Computed values

| Crystal | Symmetry | System | Theory | Calculated Eg^dir [eV] |
|---|---|---|---|---|
| NaHgS | C2/m | - | r²SCAN | 2.319 |
| Sn2Si4C3Ge3 | Pmm2 | +1% biaxial strain in the (010) plane | HSE06 | 0.488 |
| Ga8TeSe4S3 | P3m1 | -2.4% biaxial strain in the (0001) plane | evGW0@r²SCAN | 1.524 |
| orthorhombic KAlTe2 | Cccm | - | PBEsol+D3 | 1.850 |